HSE06 hybrid DFT run on α-Al2O3 (R-3c), Ca on Al's site next to Hf on Al's site, charge +1, spin 1/2, about C1 symmetry, nucleus: Ca with 6 O at 2.06 to 2.41 Å, part of the defect, 4.07 Å from the atom with the most spin finished: ⁴³Ca quadrupolar coupling constant CQ = -5.89 MHz, asymmetry parameter η = 0.56, Voronoi spin population of the atom = 0.016 electrons, integrated s spin density inside the atomic PAW sphere = 0.003 electrons, p-orbital spin population in the atom's PAW sphere = 0.006 electrons, d-projected spin magnetization within the atom's PAW sphere = 0.010 electrons